Calculated properties

According to ωB97X-D3(BJ), the product complex of the gas-phase ligand exchange Cu(dmap)2 + AlH3 → CuH(dmap) + AlH2(dmap) (doublet; dmap: 1-dimethylamino-2-propoxide) has a O-Al Mayer bond order (additional bond between the two reactants) of 0.59, a total Hirshfeld charge on the first reactant's atoms of 0.28 e and a net spin population on the first reactant's atoms of 0.72.